{"formula": "polar orthorhombic HfO2", "sg": "#29", "case": "F–Sr complex (F_O–Sr_Hf), charge 0, spin 1/2, on the O site with 3 Hf at a mean 2.10 Å, about C1 symmetry, nucleus: Hf with 7 O at 2.03 to 2.27 Å, 3.99 Å from the atom with the most spin", "xc": "DD-PBE0 on HSE06 geometries", "remark": "this charge is never the stable one; the electron may be partly the host's own", "spin-up minus spin-down electron count in the atom's Voronoi cell [electrons]": 0.009}